We ran r2SCAN+rVV10 on Sr2ZnBiAs (strontium zinc bismuth arsenide) in Cmc2_1 (at 600 K) and found that its median free path (heat carriers) is 11 nm, its median speed (heat carriers) is 1.8 km/s and its median lifetime (heat carriers) is 6.1 ps. When hole carriers in alpha-Bi2Mo3O12 is calculated with r2SCAN + spin-orbit coupling, the Seebeck coefficient at 900 K (doping 1e+18 per cm³) is 737 μV/K, the Seebeck coefficient at 900 K (doping 1e+19 per cm³) is 539 μV/K, the Seebeck coefficient at 900 K (doping 1e+20 per cm³) is 341 μV/K and the Seebeck coefficient at 900 K (doping 1e+21 per cm³) is 148 μV/K.